Computed values

HF/H3O⁺ pathway for Si–O cleavage of the SiO_xN_y model cluster Si(NHSiH3)(OSiH3)(OH)-OSiH3 in water, with 3 extra water molecules treated explicitly, 1 mol L⁻¹ preassembled etchant, via an associative pathway
functional: LC-ωPBE-D3(BJ)/SMD//B3LYP-D4
remark: this method missed its lab check
Gibbs energy of the reactant complex relative to the separated reactants (25 °C): 16.8 kJ/mol
Gibbs energy of the first transition state relative to the separated reactants (Si-F forms and H transfer, 25 °C): 34.3 kJ/mol
Gibbs energy of the intermediate relative to the separated reactants (adduct, 25 °C): -4.1 kJ/mol
Gibbs energy of the second transition state relative to the separated reactants (Si-O breaks and H transfer, 25 °C): 37.4 kJ/mol
Gibbs energy of the product complex relative to the separated reactants (25 °C): 17.0 kJ/mol

Si(OH)3-N(SiH3)2 + 2 HF reaction in water (Si–N cleavage, silicon nitride cluster model), with 3 extra water molecules treated explicitly, 1 mol L⁻¹ preassembled etchant, via an associative pathway
functional: LC-ωPBE-D3(BJ)/SMD//B3LYP-D4
remark: this method missed its lab check
Gibbs energy of the reactant complex relative to the separated reactants (25 °C): 31.4 kJ/mol
Gibbs energy of the first transition state relative to the separated reactants (Si-F forms, 25 °C): 65.1 kJ/mol
Gibbs energy of the first intermediate relative to the separated reactants (adduct, 25 °C): 42.5 kJ/mol
Gibbs energy of the second intermediate relative to the separated reactants (adduct, 25 °C): 28.8 kJ/mol
Gibbs energy of the third transition state relative to the separated reactants (H transfer, 25 °C): 55.3 kJ/mol
Gibbs energy of the third intermediate relative to the separated reactants (adduct, 25 °C): 42.7 kJ/mol

cleavage of the Si–N bond of the silicon nitride cluster model Si(NH2)3-NHSiF3 by HF in aqueous solution, associative pathway, 3 additional explicit waters, etchant concentration 1 mol/L
functional: r2SCAN-D4/SMD//B3LYP-D4
remark: this method missed its lab check
Gibbs energy of the reactant complex relative to the separated reactants (25 °C): -0.2 kJ/mol
Gibbs energy of the first transition state relative to the separated reactants (Si-F forms, 25 °C): 14.3 kJ/mol
Gibbs energy of the first intermediate relative to the separated reactants (adduct, 25 °C): -59.6 kJ/mol
Gibbs energy of the second intermediate relative to the separated reactants (adduct, 25 °C): -28.1 kJ/mol
Gibbs energy of the third transition state relative to the separated reactants (Si-O forms and H transfer, 25 °C): 21.5 kJ/mol
Gibbs energy of the third intermediate relative to the separated reactants (adduct, 25 °C): -67.8 kJ/mol

the aqueous cleavage of the In-O bond of In(OH)2(H2O)-OIn(OH)2(H2O) (a cluster model of In2O3) by H2O2 (keeping its O-O bond), 3 further explicit waters, etchant at 1 mol/L, a path on which the metal first binds the new group
functional: LC-ωPBE-D3(BJ)/SMD//B3LYP-D4
remark: this method missed its lab check; includes the metal's uptake of water; the metal may hold too few waters; forms with a further bridge, which can be much lower, were left out
Gibbs energy of the reactant complex relative to the separated reactants (25 °C): -31.5 kJ/mol
Gibbs energy of the first transition state relative to the separated reactants (In-O forms, 25 °C): -13.9 kJ/mol
Gibbs energy of the first intermediate relative to the separated reactants (with the bond whole and a new group other than water on the metal, 25 °C): -23.3 kJ/mol
Gibbs energy of the second transition state relative to the separated reactants (2 H transfers, 25 °C): -19.7 kJ/mol
Gibbs energy of the second intermediate relative to the separated reactants (with the bond whole and a new group other than water on the metal, 25 °C): -30.2 kJ/mol
Gibbs energy of the third transition state relative to the separated reactants (In-O breaks, 25 °C): 8.1 kJ/mol